Simulation summary

According to optB88-vdW on rev-vdW-DF2 geometries, an ordered monolayer of the phosphonic acid C12H27O3P (R-PO(OH)2 → RPO3* + H2, R = dodecyl) on bare (111)-oriented nickel surface (coverage 3.85 molecules nm⁻², 1 per surface cell) (remark: this kind of calculation missed its lab check; such changes were mostly too negative; noisy by about 0.05 eV) has a work function shift ΔΦ on coating of -0.64 eV.